r²SCAN+rVV10 gives the reaction Zr-O + H2O → Zr-OH + H-O of one molecule with one Zr-O bond in non-crystalline ZrSiO₄ (at one 2.23 Å bond picked as typical, with the attacked Zr bonded to 7 O, and the leaving O to 4 Zr at angles of 97°, 109° and 140° to the bond) (remark: a learned potential made the glass; the attacked bond doesn't fully break) a calculated gap of the cell at Γ (at the transition state) of 4.34 eV and a calculated gap of the cell at Γ (in the product) of 4.41 eV. PBE0-D3(BJ) on r²SCAN+rVV10 geometries predicts that the reaction Si-O + HF → Si-F + H-O of one molecule with one Si-O bond in P-doped silica glass (PSG, atomic P/Si = 1/8, Si₃₂P₄O₇₄ supercell) (at one 1.6 Å bond picked for a low transition state, with the attacked Si bonded to 4 O, and the leaving O to 2 Si at an angle of 147° to the bond) (remark: the glass is a bond-switching model) has a calculated gap of the cell at Γ (before the molecule comes) of 7.85 eV.